DFT results

Li10MgSn6F36 (P312) by r²SCAN+rVV10 => total magnetic moment per atom 0.0 μB/atom
Sr2Hg (P4/mmm) by DFT-PBEsol => ω_log 6.7 meV, twice the first moment of the Eliashberg function α²F(ω) 15 meV²
In4N2S3 (C2/m) by r²SCAN+rVV10 => total magnetic moment per atom 0.0 μB/atom
MoO3·H2O (Cmc21) by r²SCAN+D4 => ΔEf -1.6 eV/atom [observed: H2MoO4 (white, P-1): formation enthalpy = -250 kcal/mol (298 K)]
Li2In3 (P4/mmm) by r²SCAN, from the optical spectrum => free-carrier plasma energy 6.61 eV
LiIn2SbO6 (Pmn21) by the Bethe-Salpeter equation (on r²SCAN's bands) => BSE binding energy of the lowest singlet exciton 0.275 eV, splitting between the lowest singlet and the first non-dark singlet 0.000 meV, ΔEST 25.8 meV
Li2MgTiO4 (I-4) by DFT (r2SCAN) => ΔEf -2.8 eV/atom
RbB5C (P4/nmm) by DFT (r2SCAN) => electronic part of the relative permittivity (εel) 5.94, lowest optical phonon frequency at Γ 143 1/cm, maximum zone-center phonon frequency with LO-TO splitting 1188 1/cm
PbSb2O6-type CaSb2O6 by r²SCAN+rVV10 => total (electronic + ionic) dielectric constant 9
RhPS (P213) by DFT (r2SCAN) => theoretical density 6.06 g/cc, energy above the convex hull of competing phases 17 meV atom⁻¹, cohesive energy per atom 4.78 eV/atom [observed: RhPS (pyrite type): density = 6.14 g/cm³ (298 K, X-ray density)]
Mg3Hg2In (Pmma), wavelength: 250, thickness: 10 by DFT-PBEsol => lowest plasma energy Ep over electric-field directions 7.00 eV
Ti2TaAgCd (I4mm) by DFT (r2SCAN) => total magnetic moment per atom 0.0 μB/atom